PBEsol on HSE06 geometries gives the Al_Ti-N_O complex in anatase titania (space group I41/amd, #141) (charge +1, spin 1/2, about Cs symmetry, nucleus: Ti with 6 O at 1.82 to 2.16 Å, 3.13 Å from the atom with the most spin) an isotropic part of the ⁴⁷Ti hyperfine tensor of 1.29 MHz, a dipolar hyperfine constant T for ⁴⁷Ti (A∥ = a_iso + 2T) of 0.22 MHz, a ⁴⁷Ti quadrupolar coupling constant of 27.7 MHz and a local spin population from Voronoi analysis of 0.008 electrons.